Simulation summary

r2SCANh gives wurtzite AlN (P63mc) (shear strain of +2.25% between the [0001] and [1-100] directions) a calculated band gap of 5.69 eV. In the lab, unstrained AlN (adamantine, P63mc) shows a band gap of 6.2 eV (300 K).
r2SCAN+rVV10 predicts that NbAuAl (P-6m2) (on the lattice of HfAuAl) has a calculated band gap of 0.00 eV.
HSE06 hybrid DFT predicts that In3AlAs2P2 (Pmm2) has a calculated band gap of 1.35 eV.
HSE06 hybrid DFT gives HfIn3N4 (Pm-3m) (+0.8% (110) biaxial strain) a calculated band gap of 0.00 eV.